Simulation summary

[r2SCAN meta-GGA] (100) ordered Mg0.125Zn0.875Se surface in No. 216, a half-occupied layer of Zn termination above 4 Se: shift of the outer Zn atoms toward the vacuum, relative to the slab midplane = -1.21 Å
[r2SCAN meta-GGA] (110) SrMg9Al2 surface in No. 141, SrMg termination above 2 Mg: workfunction = 3.33 eV
[r²SCAN with HSE06 band edges] InGaO3 in No. 148, O-site N (N_O) (remark: further charges may be stable): no. of unpaired e⁻ (charge +3) = 0.00, no. of unpaired e⁻ (charge +2) = 1, no. of unpaired e⁻ (charge 0) = 1, no. of unpaired e⁻ (charge -1) = 0.00
[HSE06 hybrid DFT] w-AlN, B–vacancy complex (B_Al–V_N) (remark: B_Al–v_N can rearrange into a lower defect): binding energy of the complex (p-type limit, E_F = E_v, energy released on pairing) = 1.57 eV, binding energy of the complex (E_F = E_v + E_g/2, energy released on pairing) = 1.09 eV, binding energy of the complex (neutral pair from neutral constituents, energy released on pairing) = 0.70 eV
[r2SCAN meta-GGA] (011) ScNiRu surface in No. 74, Sc termination above Ru and, on the other side, Ni2Ru termination above Sc: mean surface energy γ = 2.31 J/m², mean tensile surface stress τ (in-plane average) = 1.9 N/m
[DD-RSH-CAM] Li3BN2 in P21/c, B on N's site, site 4e at 0.07 0.56 0.78: (−2/−1) defect level above the top of the valence band = 4.22 eV, (−2/−1) defect level below the bottom of the conduction band = 1.70 eV
[r2SCAN meta-GGA] (011) Ca2Pt2Cd surface in No. 71, Cd termination above Pt: workfunction = 3.64 eV
[r2SCAN meta-GGA] LaCuZr2N4 in Cmcm, (130) surface, ending in half a plane of Cu over LaN: surface formation energy = 1.15 J/m²
[r2SCAN meta-GGA] tetragonal SrTiO3, Ni interstitial migration, 2+ charge state (remark: At the highest saddle the closed shell isn't the lowest electronic state; If the spin changes on the way, to 2 unpaired electrons, the barrier in r2SCAN could be as low as 1.77 eV; If the spin changes on the way, to 2 unpaired electrons, the barrier in HSE06 could be as low as 1.78 eV; this method missed its lab check): migration energy for three-dimensional diffusion = 2.73 eV
[r2SCAN meta-GGA] (101) Zr2PdH2 surface in No. 139, a half-occupied layer of Pd termination above H: directionally averaged tensile surface stress = 2.4 N/m
[r2SCAN meta-GGA] Chevrel-phase Mo3S4, dilute Mn dopant (remark: it replaces Mo; with a chemical potential of 0.0 eV for the replaced atom): solution energy relative to the elemental solute = 0.17 eV
[r2SCAN meta-GGA] (103) Ti2Ag surface in No. 139, Ti2Ag termination above Ti2Ag: shift of the outer Ti atoms toward the vacuum, relative to the slab midplane = -0.05 Å, shift of the outer Ag atoms toward the vacuum, relative to the slab midplane = -0.03 Å
[r2SCAN meta-GGA] Ba2MgC6O6N6 in No. 148: hull distance = 2 meV per atom, cohesive energy = 5.95 eV per atom, mass per unit volume = 3.83 g/cc
[r2SCAN meta-GGA] rutile GeO2 in No. 136, Zn interstitial migration, 2+ charge state: migration barrier along [0 0 1] = 0.06 eV, three-dimensional diffusion barrier (upper limit) = 2.20 eV
[r²SCAN with HSE06 band edges] Cd3BeS4 in I-42m, Ni on Cd's site, site 2a at 0 0 0: (0/+1) defect level above the top of the valence band = 0.37 eV, (0/+1) defect level below the bottom of the conduction band = 2.33 eV, (−1/0) defect level above the top of the valence band = 2.21 eV, (−1/0) defect level below the bottom of the conduction band = 0.50 eV
[r2SCAN meta-GGA] (10-11) MgNi6Si6 surface in No. 191, Mg termination above Si: workfunction = 3.92 eV
[r²SCAN+rVV10 with HSE06 band edges] AgMg2InSe4 in No. 8, Se-site N (N_Se), under growth conditions most conducive to the defect, on the 2a site at (0.19, 0, 0.2): formation energy with the Fermi level at midgap = 3.08 eV
[r²SCAN+rVV10 with HSE06 band edges] Ba2Ge2Te5 in No. 33, Te-site N (N_Te), under growth conditions most conducive to the defect, on the 4a site at (0.06, 0.68, 0.95): E_form at the VBM (q = 0) = 3.14 eV, E_form at the VBM (q = -1) = 3.23 eV
[r²SCAN with HSE06 band edges] MgBeSi2P4 in No. 82, P vacancy (V_P) (remark: further charges may be stable): zero-phonon transition energy for electron capture by the q = +1 defect = 1.05 eV, relaxation energy E_rel (electron capture, initial charge +1) = 0.26 eV, mean phonon energy of the q → q − 1 electron-capture transition with q = +1 = 38 meV, lower bound to the Huang-Rhys S factor for electron capture at a centre in charge state +1 = 6.7, classical nonradiative multiphonon (NMP) barrier for electron capture in charge state +1 = 0.61 eV, free-to-bound emission peak (radiative electron capture, initial q = +1) = 0.79 eV
[r2SCAN meta-GGA] (110) Ti2Pd3 surface in No. 63, Pd termination above Ti and Pd: workfunction = 3.95 eV
[r²SCAN+U] (11-1) pyroxene NaMnGe2O6 surface, NaO termination above Ge, from the bulk band edges: ionization potential = 6.19 eV
[r²SCAN+rVV10] CdI2 in No. 166: E_vac − E_CBM (monolayer) = 3.72 eV, out-of-plane distance between a layer's outermost nuclei = 3.44 Å, strain ε of the layer when freed from the bulk = 0.0 %, layer-to-layer distance in the crystal = 6.89 Å, distance of closest approach between atoms of different layers = 4.24 Å
[r2SCAN meta-GGA] (001) Mg3Pd4In surface in No. 139, a half-occupied layer of MgIn termination above 2 Pd: workfunction = 3.66 eV
[r²SCAN with HSE06 band edges] La3GaO6 in No. 36, La self-interstitial (La_i): luminescence band width at 300 K for capture of an electron by the defect with charge +2 = 0.63 eV